| Crystal | Space group | Case | Method | Remark | Result |
|---|---|---|---|---|---|
| In-Ga-Zn oxide (amorphous, 1:3:2 metal atomic ratio) | - | O atom (bonded to 1 In, 2 Ga and 1 Zn at 1.93 to 2.16 Å), defect-free quenched configuration #6 | r2SCAN with semicore states | such values missed their lab check; a learned potential made the glass | electric quadrupole coupling constant C_Q of the O-17 nucleus -2.49 MHz |
| amorphous indium gallium oxide with an atomic In:Ga ratio of 1:5 | - | O atom (bonded to 1 In and 2 Ga; 2.41 Å from the defect) at an O vacancy with two H 4.2 and 7.2 Å away (charge +2; as one H on metal and a hydroxyl; the missing O was bonded to 3 Ga; the metals nearest to the vacant site are Ga at 1.9 Å, Ga at 2.2 Å, Ga at 2.3 Å, Ga at 3.0 Å and Ga at 3.0 Å) | DFT (r2SCAN) | such values missed their lab check; a learned potential made the glass | electric quadrupole coupling constant C_Q of the O-17 nucleus 4.45 MHz; EFG tensor asymmetry 0.70 |
| Σ3 symmetric tilt grain boundary in fcc Ir with boundary plane (112) and tilt axis [1-10] | - | pulled perpendicular to the grain boundary at fixed cross-section and 0 K, 32-site bicrystal cell, 2.7 Å across at minimum, grains 13 Å thick, energy cutoff of 450 eV | DFT (r2SCAN) | - | σ̄_lat at peak normal stress, tension positive 20.0 GPa; shear traction on the boundary plane at the peak normal stress 0.0 GPa |
| fluorinated monoclinic HfO2(-111), with 18.3 F per nm² | - | reaction HfCl* + F* + SiCl4(g) → HfCl2* + SiFCl3(g) at a top Hf atom (originally bonded to 6 F; already out on the surface, 6.3 Å from its lattice site), in a rebuilt form of the surface, 1.31 nm² cell | r2SCAN+rVV10 | not checked against measurements; the surface has many rebuilt forms, and lower ones may exist; the surface is metastable, as it has a lower form | energy of reaction for ligand uptake -0.30 eV |
| amorphous gallium zinc oxide with an atomic Ga:Zn ratio of 1:2 | - | O atom (bonded to 1 Ga and 2 Zn; 3.60 Å from the defect) at an O vacancy holding two H (charge +2; as one H on metal and a hydroxyl; the missing O was bonded to 2 Ga and 1 Zn; nearest metals Ga at 1.9 Å, Ga at 1.9 Å, Ga at 2.9 Å, Zn at 3.0 Å and Zn at 3.3 Å) | DFT (r2SCAN) | such values missed their lab check; a learned potential made the glass | electric quadrupole coupling constant C_Q of the O-17 nucleus 4.44 MHz; EFG tensor asymmetry 0.48 |
| bare amorphous Al2O3 | - | C atom (bonded to 3 H and C) of intact adsorbed EtOH, coverage 0.90 per nm² | r2SCAN on r2SCAN+rVV10 geometries | one small patch, and a learned potential made the glass; at best metastable, as a reacted form is lower | Bader effective charge of carbon in the ground state 0.01 e; QTAIM charge of C in the presence of the core hole, including the hole's charge -1.12 e; screening electrons gained by the adsorbate with the core hole (Bader count, which overstates charge transfer) 0.07 |
| C interstitial near the nitrided SiO2/4H-SiC interface on the polar faces | - | 1.2 Å into the amorphous SiO2 from interface 1, the Si face, (0001), of 4H-SiC against nitrided SiO2, bonded to 1 C + 1 H at charge +2, bonded to 1 C + 1 H + 2 Si at charge -2 | hybrid DFT (HSE06) | one site in one model; the defect moves or rebonds away from this site; this method missed its lab check | (+1/0) charge transition level above the VBM of 4H-SiC 0.88 eV; depth of the +1/0 charge transition level below the conduction band edge of 4H-SiC 2.26 eV; thermodynamic charge-state transition energy (+1/0) measured from the valence band top of amorphous SiO2 3.43 eV; (+1/0) charge transition level below the CBM of amorphous SiO2 4.04 eV; (0/-2) charge transition level above the VBM of 4H-SiC 3.12 eV; depth of the 0/-2 charge transition level below the conduction band edge of 4H-SiC 0.01 eV |
| gas-phase ion-pair formation e⁻ + PMe2(SiMe3) → PMe(SiMe3)⁺ (rearranged) + CH3⁻ + e⁻ | - | - | ωB97M-V//ωB97X-D3(BJ) | not checked against measurements | thermodynamic threshold energy at 0 K 9.91 eV |
| interstitial B in amorphous WSi2 | - | initially placed in the largest voids and relaxed, averaged over sites | RPBE on r2SCAN geometries | the same calculation in r2SCAN missed its lab check; a learned potential made the glass; other atoms move most in some hops; single hops understate the barrier to diffusion | activation energy of the lowest-barrier elementary jump 0.86 eV; insertion energy at the transition state of the easiest hop, with respect to bulk B 1.26 eV |
| LiRh3 | Imm2, no. 44 | - | DFT (r2SCAN) | not checked against measurements | a-axis ρ₀λ figure of merit in the constant-mean-free-path approximation 4.68 ×10⁻¹⁶ Ω m²; ρ₀λ product along b (constant mean free path approximation) 9.90 ×10⁻¹⁶ Ω m²; (ρ₀λ)_c, constant mean free path 6.85 ×10⁻¹⁶ Ω m²; product of bulk resistivity and electron mean free path, averaged over current directions, with constant mean free path 6.51 ×10⁻¹⁶ Ω m² |
| hydroxylated ZnO(10-10) surface of wurtzite with 3.0 terminal OH, 3.0 bridging OH and 3.0 H2O molecules per nm² | - | surface Zn atom (bonded to 3 O, and to 3 F of the adsorbate; 1.5 Å below the adsorbate-free surface's top heavy atom) beside reacted MoF6 (turned into F6MoO (with O from the slab, on Zn)), θ = 0.75 nm⁻² | r2SCAN+rVV10 | other products may be lower | shortest Zn–O bond 1.98 Å; maximum Zn–O bond length 2.03 Å; distance from Zn to the nearest F atom of the adsorbate 2.13 Å; d_max(Zn–F_ads) 2.18 Å |
| amorphous Ta3N5 | - | reaction Ta-N + HBr → Ta-Br + H-N of one molecule with one Ta-N bond, at one 2.12 Å bond picked as typical, with the attacked Ta bonded to 6 N, and the leaving N to 4 Ta at angles of 88°, 99° and 171° to the bond, at the transition state | r2SCAN+rVV10 | a learned potential made the glass; other bonds change too; leaves out any barrier to the bond's final parting | partial charge of the attacked tantalum from Bader analysis 2.55 e; AIM charge on the departing nitrogen atom -1.52 e; atoms-in-molecules (AIM) net charge of the molecule's bromine -0.21 e; Bader charge q(H) of the transferred atom 0.23 e |
| OH-terminated amorphous SiO2 (4.1 OH nm⁻²) | - | reaction O-H* + O-Ta(OEt)4* → (O)2Ta(OEt)3* + EtOH (later ligand exchange; following O-H* + Ta(OEt)5 → O-Ta(OEt)4* + EtOH; the grafted Ta is bonded to one O and one OH of the surface), 1.45 nm² supercell | HSE06-D3(BJ)//r2SCAN+rVV10 | one patch of a glass that a learned potential made | calculated thin-slab E_g including surface states prior to reaction 5.97 eV; pre-reaction HOMO level of the slab relative to E_vac -7.31 eV; slab LUMO energy relative to vacuum before the reaction step -1.35 eV; calculated E_LUMO − E_HOMO of the thin slab in the TS configuration (surface states counted) 6.25 eV; calculated post-reaction bandgap of the thin slab with surface states included and any volatile product desorbed 6.36 eV; E_HOMO − E_vac of the slab after the reaction step with any gaseous product removed -7.63 eV |
| Ti(CH3)Cl3* → Ti(CH3)Cl2* + Cl* on H-precovered, Al-terminated Al3Ti(110) (17.1 H/nm²) | - | surface cell area 1.4 nm² | optB88-vdW//rev-vdW-DF2 | the same calculation in rev-vdW-DF2 missed its lab check on clean surfaces' barriers; the search may have missed a lower arrangement of the layer; it binds differently on the clean surface | E_TS(covered) − E_TS(clean), both relative to the gas phase 0.67 eV |
| monoclinic HfO2 | - | (Zr_Hf–Si_Hf) defect complex, charge 0, atom: Zr with 7 O at 2.02 to 2.37 Å, part of the defect | HSE06 ΔSCF on r2SCAN geometries | such values missed their lab check, which had only other elements | Zr 3d core-level binding energy shift relative to substitutional Zr on the Hf site in charge state 0 0.00 eV |
| wurtzite AlN | P63mc | Ru on Al's site, charge -2, 3 unpaired electrons, no free-carrier scattering, 1e20 defects/cm³, averaged over directions | r2SCAN + T-matrix and Boltzmann transport | this method missed its lab check on dopants that give free carriers; the defect's scattering is probably a little low; leaves out scattering by the defect's spin or reorientation | κ_L at 200 K 142 W/(m·K); κ_L at 400 K 88.3 W/(m·K); κ_L at 600 K 66.8 W/(m·K) |
| planar-constrained hexagonal h-GaN with 8.33% of the cations replaced by Sr and 8.33% by Si | - | stress-free, Ga40Sr4Si4N48 SQS supercell, one configuration | r2SCAN+rVV10 | - | ECN(Ga) 3.7; mean bond length around Ga 1.964 Å; ECN(Sr) 4.6; mean bond length around Sr 2.356 Å; ECN(Si) 4.5; mean bond length around Si 1.859 Å |
| inward diffusion of Cl at the Si-terminated tetragonal MoSi2(112) surface | - | 1.2 Cl atoms/nm², from its most stable site up to 2.15 Å deep to that 2.15 to 4.3 Å deep | BEEF-vdW on rescaled rev-vdW-DF2 geometries | not checked against measurements; a host atom moved far off its site; metastable, as a structure with a displaced host atom lies over 1 eV lower; the saddle leads to a state with a displaced host atom; not the effective barrier, as the route passes a lower minimum that would trap the atom | transition-state energy relative to the initial state, excluding zero-point energy 1.11 eV |
| diamond (C) | - | W_C, net spin moment: 0 μB for charge +2, 1 μB for charge +1 | DD-r2SCAN | - | E(2+/+) - E_VBM 0.46 eV; E_CBM - E(2+/+) 5.13 eV |
| aqueous complex formation ([VO(H2O)5]^2+ + C4H4O6^2- = [VO(C4H4O6)(H2O)3] + 2 H2O) | - | ligand, in any protonation state: L-tartrate | ωB97M-V/SMD//B3LYP-D4 with 12 explicit outer waters | this method missed its lab check; the method's mean absolute error on like measurements is 2.5 log units; a structure keeps a stray imaginary mode | log K for binding at 25 °C 8.4; Δ_rG⦵(25 °C) -47.7 kJ/mol |
| zinc-blende InP | - | Si_P, charge 0, spin 1/2, about Cs symmetry, nucleus: P with 4 In at 2.56 to 2.57 Å, 4.2 Å from the atom with the most spin, mean of 2 alike | r2SCAN on HSE06 geometries | sensitive to the k-mesh | site spin magnetisation (Voronoi-cell integration) 0.051 electrons |
| 4H-SiC | - | (C_Si–C_Si) defect complex, 4H polytype, charge +1, spin 1/2, on the quasi-cubic site of Si and the quasi-cubic site of Si, about C1 symmetry, nucleus: Si with 4 C at 1.86 to 1.91 Å, 1.91 Å from the atom with the most spin | hybrid DFT (HSE06) | the isotropic part lacks core polarization | ²⁹Si HFC A_xx (principal value of smallest magnitude) 29.1 MHz; ²⁹Si A-tensor principal component of second-largest magnitude 31.5 MHz; ²⁹Si A-tensor eigenvalue of greatest magnitude 35.1 MHz |
| rutile SnO2 | P4_2/mnm, no. 136 | (V_Sn–Nb_Sn) defect complex, charge -2, spin 1/2, about C1 symmetry, nucleus: Sn with 6 O at 2.02 to 2.07 Å, 2.06 Å from the atom with the most spin | r2SCAN on HSE06 geometries | - | site spin magnetisation (Voronoi-cell integration) -0.007 electrons |
| clean cobalt (0001) surface | - | ordered monolayer of the thiol C11H22S (R-SH → RS* + ½ H2, R = undec-10-enyl), molecules packed at 4.76 per nm², 1 to a cell | rev-vdW-DF2 | this kind of calculation missed its lab check | coating thickness t (highest atom of the surface before coating to highest atom of the monolayer, H ignored) 13.4 Å |
| ZB GaAs | - | (O_As–Ga_As) defect complex, charge 0, spin 1/2, about C1 symmetry, nucleus: As with 4 Ga at 2.44 to 2.60 Å, 3.8 Å from the atom with the most spin | PBEsol on HSE06 geometries | the isotropic part lacks core polarization; in a test radical the isotropic part was over 25% off the all-electron value | ⁷⁵As isotropic hyperfine coupling constant a_iso 35.7 MHz; ⁷⁵As dipolar hyperfine coupling A_dip (A∥ = A_iso + 2A_dip) 7.98 MHz |
| near-interface V_Ga, fully strained (pseudomorphic) Al0.25Ga0.75N on GaN(0001) | - | 4.2 Å into GaN from interface 2, N-polarity (000-1) face of GaN touching Al0.25Ga0.75N, 4 bonds to N | HISS | one site in one model; a metastable level in HSE06; the defect moves or rebonds away from this site; includes a wider rearrangement of the stack; the same calculation in HSE06 missed its lab check | Fermi level position above the GaN VBM where the stable charge state changes between +3 and +2 1.54 eV |
| amorphous gallium zinc oxide with an atomic Ga:Zn ratio of 5:1 | - | Ga atom (neighbours O at 1.83, 1.84, 1.84 and 1.92 Å; nearest metal Ga at 2.81 Å; 3.63 Å from the defect) at interstitial H (charge +1; as a hydroxyl; nearest metals Ga at 2.3 Å, Ga at 2.4 Å, Ga at 2.7 Å, Ga at 2.9 Å and Ga at 3.0 Å) | HSE06 on r2SCAN geometries | such values missed their lab check; a learned potential made the glass | C_Q (e²qQ/h) of ⁷¹Ga 21.9 MHz; EFG tensor asymmetry 0.11 |
| rutile TiO2 | P42/mnm | vacancy of Ti, net spin 1 μB at charge -1 and 0 μB at charge -2, in a metastable form at charge -2 | DD-r2SCAN | one charge is never the lowest (negative U); depends on the cell's size | E(−/2−) - E_VBM 1.70 eV; E_CBM - E(−/2−) 1.77 eV |
| H2* + Cl* → HCl* + H* on Co/Si-terminated CoSi(100) with a Cl precoverage of 8.5 per nm² | - | surface cell area 1.17 nm² | rev-vdW-DF2 | this method missed its lab check on clean surfaces' barriers; the surface itself rearranges; the barrier may be too high, as the path starts above the reactants' lowest state | reverse barrier referenced to the products adsorbed separately 1.24 eV |
| substitutional Nb at the Ir site 2.3 Å below the Al/Ir-terminated IrAl(110) surface | - | - | RPBE on rescaled rev-vdW-DF2 geometries | the same calculation in rev-vdW-DF2 missed its lab check on pure metals | substitutional energy of Nb at the Ir site (μ_Nb and μ_Ir from the pure solids) 1.55 eV; E_seg (vs. equivalent site 4.4 Å deep, negative when this site is preferred) -1.04 eV |
| the gas-phase abstraction RuH2(PF3)4 + OH → RuH(PF3)4 + H2O | - | - | ωB97X-D3(BJ) | - | reacting Ru-H bond length in reactant 1 1.63 Å; Mayer bond order (MBO) of the reactive Ru–H bond in the first reactant 0.80; Hirshfeld charge of Ru in the first reactant -0.03 e |
| In-Ga-Zn oxide (amorphous, 5:1:6 metal atomic ratio) | - | In atom (with a share of the trapped electrons; neighbours O at 2.06, 2.13 and 2.15 Å; nearest metal In at 2.73 Å; 2.67 Å from the defect) at interstitial H (charge -1; as a hydroxyl; nearest metals Zn at 2.6 Å, In at 2.7 Å, Ga at 2.8 Å, Zn at 2.8 Å and In at 2.8 Å) | r2SCAN ΔSCF | not checked against measurements; a learned potential made the glass; it may ionize in a larger cell; metals trap two of the electrons, and in HSE06 such forms are almost never as stable as charge +1; without the cell's charged background, about 0.2 eV higher per unit of positive charge | indium 3d core-level binding energy minus its mean value in the film without defects -0.46 eV |